Computed values

crystal	functional	remark	shortest Nb–Si bond length between adsorbate and surface [angstrom]	shortest bond between an Nb atom of the adsorbate and an Nb atom of the surface [angstrom]	shortest I–Nb bond length between adsorbate and surface [angstrom]	maximum Nb-I bond length within the adsorbate [angstrom]
NbI3 on Si-terminated NbSi2(10-12)	rev-vdW-DF2	the surface itself rearranges	2.57	2.96	2.93	2.90